Simulation summary

## ZrSrBaO$_{4}$ (No. 107)
r²SCAN shifted to the HSE06 gap results
direct optical absorption onset E$_{onset}$ at 1 μm⁻¹: 5.48 eV
computed blueshift of the absorption onset from the bandgap: 0.78 eV
direct optical absorption onset E$_{onset}$ at 10 μm⁻¹: 5.79 eV
direct contribution to the absorption coefficient at 589 nm: 0.00 per μm
ideal solar cell efficiency for a 0.5 μm thick absorber with direct absorption only: 0.0 %

## Sb3TeI7 (P3m1)
r²SCAN+rVV10 results
computed E$_{g}$^dir: 1.90 eV
computed band gap with SOC: 1.44 eV